Simulation summary

| crystal | space group | case | theory | remark | strain energy (at 24.5% shear strain) [meV/atom] | strain energy (at 28% shear strain) [meV/atom] | strain energy (at 31.5% shear strain) [meV/atom] | strain energy (at 35% shear strain) [meV/atom] | strain energy (at 38.5% shear strain) [meV/atom] | strain energy (at 42% shear strain) [meV/atom] |
|---|---|---|---|---|---|---|---|---|---|---|
| BN | P63/mmc | layered hexagonal structure, in shear on (10-10) along [-12-10], other stresses relaxed | r2SCAN+rVV10 | past the first instability in r2SCAN+rVV10 | 562.4 | 717.7 | 883.0 | 1055.0 | 1227.5 | 1398.2 |